Calculations on a pair made of substitutional Sr on the Hf site and substitutional Y on the Hf site (Sr_Hf–Y_Hf) in ordered Hf0.5Zr0.5O2 (Pc) (alloy with ordered site occupancies, energetically preferred defect structure taken separately for each charge) with r2SCAN (remark: not checked against measurements) yield a lowest principal value of the elastic dipole (positive if it expands the crystal) (charge -1, Fermi level at the valence band top) of 22.9 eV, a middle principal value of the elastic dipole (positive if it expands the crystal) (charge -1, Fermi level at the valence band top) of 27.9 eV and a highest principal value of the elastic dipole (positive if it expands the crystal) (charge -1, Fermi level at the valence band top) of 33.0 eV.
Calculations on a pair made of substitutional Sc on the La site and the La vacancy (Sc_La–V_La) in A-type La2O3 (lowest-energy structure on the migration pathway) with DD-r2SCAN (remark: a rival form or path lies close; not checked against measurements) yield a lowest principal value of the elastic dipole (positive if it expands the crystal) (charge -3, Fermi level at the valence band top) of -1.8 eV, a middle principal value of the elastic dipole (positive if it expands the crystal) (charge -3, Fermi level at the valence band top) of 1.9 eV and a highest principal value of the elastic dipole (positive if it expands the crystal) (charge -3, Fermi level at the valence band top) of 2.1 eV.
With DD-r2SCAN, we obtain for a pair made of substitutional C on the O site and Li in an interstitial position (C_O–Li_i) in quartz (O2Si) (P3221) (most stable geometry for each charge state) (remark: not checked against measurements) a lowest principal value of the elastic dipole (positive if it expands the crystal) (charge -1, Fermi level at the valence band top) of -1.8 eV, a middle principal value of the elastic dipole (positive if it expands the crystal) (charge -1, Fermi level at the valence band top) of 4.7 eV and a highest principal value of the elastic dipole (positive if it expands the crystal) (charge -1, Fermi level at the valence band top) of 6.5 eV.
Calculations on a pair made of substitutional O and substitutional Sn (O_C–Sn_C) in diamond (C) (most stable geometry for each charge state) with DD-r2SCAN yield a lowest principal value of the elastic dipole (positive if it expands the crystal) (charge -1, Fermi level at the valence band top) of 22.1 eV, a middle principal value of the elastic dipole (positive if it expands the crystal) (charge -1, Fermi level at the valence band top) of 63.4 eV and a highest principal value of the elastic dipole (positive if it expands the crystal) (charge -1, Fermi level at the valence band top) of 85.4 eV.
With HSE06, we obtain for a pair made of substitutional S and substitutional S (S_Si–S_Si) in Si (most stable geometry for each charge state) a lowest principal value of the elastic dipole (positive if it expands the crystal) (charge 0) of -3.8 eV, a middle principal value of the elastic dipole (positive if it expands the crystal) (charge 0) of -3.8 eV and a highest principal value of the elastic dipole (positive if it expands the crystal) (charge 0) of 3.7 eV.
Calculations on a pair made of substitutional Mg on the Ga site and substitutional Sn on the Ga site (Mg_Ga–Sn_Ga) in monoclinic Ga2O3 (most stable geometry for each charge state) with HSEsol (remark: the supercell may bias an open shell's anisotropy; not checked against measurements) yield a lowest principal value of the elastic dipole (positive if it expands the crystal) (charge +1, Fermi level at the valence band top) of 8.7 eV, a middle principal value of the elastic dipole (positive if it expands the crystal) (charge +1, Fermi level at the valence band top) of 12.4 eV and a highest principal value of the elastic dipole (positive if it expands the crystal) (charge +1, Fermi level at the valence band top) of 14.0 eV.
With DD-r2SCAN, we obtain for a pair made of substitutional Al on the Ge site and the O vacancy (Al_Ge–V_O) in rutile GeO2 (most stable geometry for each charge state) (remark: not checked against measurements) a lowest principal value of the elastic dipole (positive if it expands the crystal) (charge +1, Fermi level at the valence band top) of -5.8 eV, a middle principal value of the elastic dipole (positive if it expands the crystal) (charge +1, Fermi level at the valence band top) of 3.6 eV and a highest principal value of the elastic dipole (positive if it expands the crystal) (charge +1, Fermi level at the valence band top) of 9.3 eV.
With DD-r2SCAN, we obtain for a pair made of substitutional Hf on the Al site and H in an interstitial position (Hf_Al–H_i) in AlN (most stable geometry for each charge state) (remark: not checked against measurements) a lowest principal value of the elastic dipole (positive if it expands the crystal) (charge 0) of 13.8 eV, a middle principal value of the elastic dipole (positive if it expands the crystal) (charge 0) of 13.9 eV and a highest principal value of the elastic dipole (positive if it expands the crystal) (charge 0) of 17.5 eV.
With r2SCAN, we obtain for Ca in an interstitial position (Ca_i) in alpha-BeO (lowest-energy structure on the migration pathway) (remark: depends on the cell's size; not checked against measurements) a lowest principal value of the elastic dipole (positive if it expands the crystal) (charge +2, Fermi level at the valence band top) of 27.8 eV, a middle principal value of the elastic dipole (positive if it expands the crystal) (charge +2, Fermi level at the valence band top) of 30.0 eV and a highest principal value of the elastic dipole (positive if it expands the crystal) (charge +2, Fermi level at the valence band top) of 41.5 eV.
Calculations on a pair made of substitutional Lu on the Hf site and substitutional Ta on the Hf site (Lu_Hf–Ta_Hf) in monoclinic HfO2 (P21/c) (most stable geometry for each charge state) with r2SCAN (remark: the supercell may bias an open shell's anisotropy; not checked against measurements) yield a lowest principal value of the elastic dipole (positive if it expands the crystal) (charge -1, Fermi level at the valence band top) of 2.1 eV, a middle principal value of the elastic dipole (positive if it expands the crystal) (charge -1, Fermi level at the valence band top) of 2.9 eV and a highest principal value of the elastic dipole (positive if it expands the crystal) (charge -1, Fermi level at the valence band top) of 7.4 eV.
Calculations on La on Zr's site next to Y on Zr's site in ZrSiO4 (I41/amd) (in its lowest form at each charge) with DD-r2SCAN (remark: the supercell may bias an open shell's anisotropy; not checked against measurements) yield a lowest principal value of the elastic dipole (positive if it expands the crystal) (charge 0) of 37.3 eV, a middle principal value of the elastic dipole (positive if it expands the crystal) (charge 0) of 37.7 eV and a highest principal value of the elastic dipole (positive if it expands the crystal) (charge 0) of 48.8 eV.
Calculations on a pair made of substitutional Nb and an Au vacancy (Nb_Au–V_Au) in Au (lowest-energy structure on the migration pathway) with PBEsol (remark: this method missed its lab check) yield a lowest principal value of the elastic dipole (positive if it expands the crystal) of -7.3 eV, a middle principal value of the elastic dipole (positive if it expands the crystal) of -7.1 eV and a highest principal value of the elastic dipole (positive if it expands the crystal) of -7.1 eV.